Calculated properties

B3 zinc(II) oxide, -0.5% biaxial strain in the (111) plane / Tersoff (force field) / E(ε) − E(0) 0.408 meV per atom / average in-plane stress (σxx + σyy)/2 (tensile > 0) -1.113 GPa